Computed values

monoclinic Ba3O8 in C2/m
functional: DFT (r2SCAN)
magnetic moment per atom: 0.00 μB per atom

monoclinic TaLa2SrS6Cl (100) in P21
functional: DFT (r2SCAN)
surface energy σ: 0.38 J m⁻²

orthorhombic Ti-Cu-Au compound Ti4CuAu3 (041) in Pmma
functional: DFT (r2SCAN)
E_vac − EF: 4.11 eV

trigonal zinc tin nitride ZnSnN2 in P3m1
functional: hybrid DFT (HSE06)
mean atomic volume: 12.1 Å³ per atom